Computed values

crystal, symmetry, system, method, lowest zone-center optical phonon frequency (negative if imaginary) [cm^-1]
Au₂N₂C₂SO, No. 6, "(001) plane strained biaxially by +3%, remaining dimensions unchanged", HSE06+D3, 33.46
CaYLiS₃, No. 12, -, DFT (r2SCAN), 89.55